Q: What does r2SCAN-D4 on a saddle from the learned potential OrbMol-v2 give for the Cu(dmap)2 + H → Cu(CH3N(CH3)CH2CH(CH2)O)(dmap) + H2 abstraction channel in the gas phase (dmap: 1-dimethylamino-2-propoxide) (remark: not checked against measurements; DFT didn't confirm this saddle)?
A: The singlet TS electronic energy with respect to the isolated reactants is 129.8 kJ mol⁻¹.

Task: estimate the LAK on r2SCAN geometries result for an In atom (bonded to 6 O; to 5 O without the defect; 3.96 Å from the defect) at interstitial H (charge -1; as H on metal; nearest metals Ga at 1.6 Å, Ga at 2.2 Å, Ga at 2.6 Å, In at 2.8 Å and Ga at 3.1 Å) in amorphous InGaO_x (In/Ga = 1/2) (remark: such values missed their lab check, which had only other elements; a learned potential made the glass; usually not the lowest form at this charge).
Answer: quadrupole coupling constant C_Q of ¹¹⁵In -242 MHz

Task: estimate the BEEF-vdW on rev-vdW-DF2 geometries result for an ordered monolayer of the alkene C8H7F9 (Si-H* + R-CH=CH2 → Si-CH2CH2R*, R = 1H,1H,2H,2H-perfluorohexyl) on hydrogen-terminated silicon (111) surface with a single hydrogen atom on every outermost silicon atom (packing density 3.13 molecules/nm², 2 per supercell) (remark: not checked against measurements).
Answer: SAM formation energy per molecule vs the unfunctionalized surface and gas-phase precursor (negative if exothermic) -1.67 eV

Task: estimate the ωB97X-D3(BJ) result for the transition state for conversion of Ga(CH3)3 and CH3SH into Ga(CH3S)(CH3)2 and CH4 by homogeneous vapor-phase protonolysis (on the singlet potential energy surface).
Answer: r_Ga–C (breaking bond) 2.17 angstrom, Mayer bond index of the breaking Ga···C bond 0.62, r_H–S (breaking bond) 1.59 angstrom, Mayer bond index of the breaking H···S bond 0.53, forming Ga–S bond length 2.44 angstrom and Mayer bond index for the forming Ga-S bond 0.54

Task: estimate the LAK on r2SCAN geometries result for the 84 O atoms in amorphous GaZnO_x (Ga/Zn = 1/2) (sample 3, generated by quenching, no defect introduced) (remark: such values missed their lab check; a learned potential made the glass).
Answer: average magnitude of the ¹⁷O quadrupole coupling constant C_Q over all O atoms 3.43 MHz, ⟨abs(C_Q)⟩ of ¹⁷O over the 37 sites with 3 metal–O bonds each 4.49 MHz and ⟨abs(C_Q)⟩ of ¹⁷O over the 47 sites with 4 metal–O bonds each 2.60 MHz

Q: What does DD-r2SCAN + one-dimensional multiphonon theory with HSE06 coupling give for a Rh-on-In substitution in ZB indium phosphide (net spin moment: 0 μB for charge +2, 1 μB for charge +1) (remark: such values missed their lab check badly, and real capture can be far faster)?
A: The hole capture cross section by direct multiphonon emission at 300 K for the defect in charge state +1 is 2.5e-15 cm².

Task: estimate the rev-vdW-DF2 result for the dissociation of adsorbed HI into adsorbed H and I on Mo(110) with 4.5 preadsorbed N(CH3)2 per nm² (slab area 1.12 × 10⁻¹⁴ cm² per cell) (remark: this method missed its lab check on clean surfaces' barriers; the layer rearranges into a higher form than its reference, and a lower one may exist; the saddle is mainly another motion than the bond's breaking).
Answer: Ea from the adsorbed reactant 0.26 eV and transition-state energy relative to the separately adsorbed products 2.65 eV

Task: estimate the TASK on r2SCAN geometries result for SnO2 (P42/mnm) with Se on 3.12% of the O sites (1.7×10²¹ cm⁻³) (periodic array of neutral dopants, at the undoped r2SCAN lattice, site symmetry m, no spin-orbit coupling) (remark: not checked against measurements; another form is close in energy, and other methods may prefer it).
Answer: theoretical first moment of the lowest in-gap impurity band above the VBM 0.40 eV, theoretical lower edge of the lowest in-gap impurity band relative to the VBM 0.29 eV, theoretical upper edge of the lowest in-gap impurity band above the VBM 0.51 eV, filling fraction of the lowest-lying in-gap impurity band 100 %, fraction on Se of the lowest impurity band in the gap 25 % and weight on atoms neighboring Se of the lowest impurity band in the band gap 10 %